Simulation summary

r2SCAN ΔSCF on r2SCAN+rVV10 geometries run on OH-terminated m-HfO2(-111) (terminal OH: 2.3 nm⁻², bridging OH: 2.3 nm⁻²), Hf atom (in C6H16HfN2; bonded to 2 N, and to 3 O of the surface) of the adsorbed product of the step O-H* + O-Hf(NEtMe)3* → (O)2Hf(NEtMe)2* + HNEtMe (earlier: Hf(NEtMe)4 binds at O-H and loses NEtMe as HNEtMe), coverage 0.76 per nm² (remark: not checked against measurements; the product may have lower forms; less sure for a transition metal in a compound) finished: Hf 4f7/2 binding energy minus that of Hf coordinated to 4 N in gas-phase TEMAHf = 0.43 eV, initial-state part of the Hf 4f7/2 shift (relative to Hf bonded to 4 N in gaseous Hf(NEtMe)4) = 1.17 eV, final-state (screening) part of the Hf 4f7/2 shift (relative to Hf bonded to 4 N in gaseous Hf(NEtMe)4) = -0.74 eV
r2SCAN ΔSCF on r2SCAN+rVV10 geometries run on α-cristobalite SiO2(101) with 4.9 Q³ silanols/nm², Hf atom (bonded to 4 F, and to 2 O of the surface) of intact adsorbed HfF4, coverage 0.61 per nm² (remark: not checked against measurements; less sure for a transition metal in a compound) finished: EB(Hf 4f7/2) − EB(Hf 4f7/2 of Hf bonded to 4 F in gas-phase HfF4) = -1.57 eV, Hf 4f7/2 binding-energy shift excluding final-state relaxation, relative to Hf coordinated to 4 F in gaseous HfF4 = -0.51 eV, electronic relaxation part of the hafnium 4f7/2 XPS shift, referenced to Hf attached to 4 F in HfF4 vapour = -1.06 eV